Computed values

the reaction Mo(CH2CHCH2)Cp(CO)2* → Mo(cyclo[CCHCHCHCH])(CH2CHCH2)(CO)2* + H* on Mo(110) precovered with 1.7 CH2CHCH2 per nm² (1.75 nm² cell) was studied in harmonic transition-state theory on RPBE//rev-vdW-DF2 (remark: may be too fast, as any rise to the separated fragments isn't counted), where its log10 of the reaction probability per collision from the gas (300 °C, if the layer doesn't block it) equals -3.0.